Formula; Space group; Method; Remark; Mixing enthalpy with respect to R3̄m Po₂As₂Se and R3̄m Po₂Bi₂Se [meV atom⁻¹]
Po₆Bi₄As₂Se₃; C2/m; r2SCAN+D3(BJ); -; 10.90
Po6Bi5AsSe3; Cm; HSE06+D3(BJ); doubtful: it includes the strain energy of another functional's geometry; 9.010